With RPBE on r2SCAN geometries, we obtain for As on Ru's site at the top of the slip by 1/3[1-100] on (0001) in Ru (space group P63/mmc) (remark: not checked against measurements; the reference site may not be converged) a ΔE$_{seg}$ (site adjacent to the fault plane, nearest position, negative = segregation favored) of -0.667 eV.
Calculations on Al on Si's site at the stacking fault (4,1) on (0001) in SiC (space group P63mc) (4H polytype, Zhdanov numbers counted towards the Si face, charge -1) with r2SCAN (VASP) (remark: not checked against measurements; uncertain by about 0.005 eV from the potential step across the fault) yield a segregation energy (on the site nearest the fault plane, negative if bound, from the bulk's hexagonal site, from the side of the polar fault on which the guest's energy is lower) of 0.014 eV and a segregation energy (on the lowest site near the fault, negative if bound, from the bulk's hexagonal site, from the side of the polar fault on which the guest's energy is lower) of -0.065 eV.